DFT results

Mn2Rb3Cl4F3 (Imm2, no. 44) / r2SCAN+U / electron effective mass: 0.46 m0
GaSeCl (Pmn21) / r2SCAN+rVV10 / electron effective mass: 0.35 m0